Crystal & Space group & Case & Method & Remark & Result \\
\hline
Sc₂Al & P6₃/mmc, no. 194 & - & r2SCAN & - & largest atom-resolved magnetic moment 0.31 μ_B; magnetization 0.14 T; spin polarization ratio at the Fermi energy (absolute value) 53 %; E(lowest non-FM order) − E(FM) 8 meV per magnetic atom \\
In₃SbTe₂ & Immm, no. 71 & - & r2SCAN+rVV10 & 64% if the elements aren't told apart & proportion of the equilibrium particle surface occupied by the dominant facet type 50 % \\
Ti₁₆C₅N₃ & Cm, no. 8 & (001) surface & r2SCAN & - & E_surf 2.4 J/m2 \\
LaAuO₂ & R3̄m, no. 166 & - & HSE06 & - & computed band gap 3.7 eV \\
NaTbSe₂ & R3̄m, no. 166 & - & r2SCAN & - & electron DOS mass 1.31 m0; hole DOS mass 1.50 m0; minimum CB to CB+1 separation ΔE_min around the CBM 2.42 eV; smallest principal value of the conduction-band effective mass tensor 0.44 m0; electron effective mass in the heaviest direction 0.68 m0; energy of the lowest opposite-spin conduction state above the conduction band minimum 0.00 eV \\
Hf5AlPb2 & I4/mcm & - & r2SCAN & - & volume 22 Å³/atom \\
Nb₃W₅ & Im3̄m, no. 229 & - & r2SCAN & - & mass per unit volume 15.04 g/cm^3; ΔE vs. competing phases 12 meV atom⁻¹; atomisation energy per atom 7.44 eV per atom; Fermi-level density of states 0.44 per eV per atom \\
Sc₄GeTe₃ & Cmmm, no. 65 & - & r2SCAN+rVV10 & - & modulus of rigidity (G) 44 GPa; Young's modulus 110 GPa \\
NaErGeO4 & Pnma & - & r2SCAN & - & modulus of rigidity (G) 52 GPa; Young's modulus 133 GPa \\
MgHgSi2P4 & I-4 & - & r2SCAN+rVV10 & - & net spin moment 0.0 μB per atom \\
MgZr₈ & Cmcm, no. 63 & - & r2SCAN & - & mass per unit volume 5.98 g/cm^3; ΔE vs. competing phases 50 meV atom⁻¹; atomisation energy per atom 5.20 eV per atom; Fermi-level density of states 0.84 per eV per atom \\
ZrMoO₅ & C2/c, no. 15 & interstitial hydrogen atom & r2SCAN, against HSE06's band edges & - & EC − ED 0.97 eV; trap depth of the deepest defect level, relative to the nearest band edge 0.97 eV; formation energy of H_i⁺ at the VBM relative to H₂ gas -2.89 eV \\